Simulation summary

1. CdAt2 in No. 166: DD-r²SCANH calculated E_gap 2.74 eV
2. Mn2AlZn in No. 123: HISS total magnetic moment per atom 2.01 μB/atom
3. Ca2LuRuO6 in No. 12: DFT-PBEsol largest local spin magnetic moment μ_spin 1.928 Bohr magnetons
4. Sc5Bi4Te in No. 71: GAM atomic volume 27.9 Å³/atom
5. La2PtNi in Pmc21: DFT-r2SCAN mass density 9.169 g/cm^3, mean NN distance 2.923 Å, a-axis length 4.501 Å, b lattice parameter 5.716 Å, c-axis length 7.484 Å, average Ni-site bond length (9 nearest neighbors) 3.017 Å
6. MgV2Se4 in No. 12: DFT-r2SCAN electronic DOS in a window of about ±0.2 eV centered on the Fermi energy 0.507 states/eV per atom
7. Mg6PbO8 in Fm-3m: DFT-HSE06 calculated direct gap Eg,dir 3.933 eV
8. N in No. 15, under 2 GPa pressure: rev-vdW-DF2 (remark: doubtful) effective mass of electrons 1.75 m_0
9. TiPd2Ag4 in C2/m: PET-MAD-S 1.6 (machine-learned potential) minimum optical phonon frequency ω_min at the Γ point (imaginary modes negative) 89.88 cm^-1
10. Ti3Mo13 in No. 38: DFT-HSE06 calculated E_gap 0.00 eV
11. VAsSiO in No. 51, cell parameters taken from CrAsSiO: DFT-r2SCAN total magnetic moment per atom 0.43 μB/atom
12. Mn2MoN in No. 160: PET-OMat-S (machine-learned potential) (remark: without LO-TO splitting) highest Γ-point phonon frequency 488 cm^-1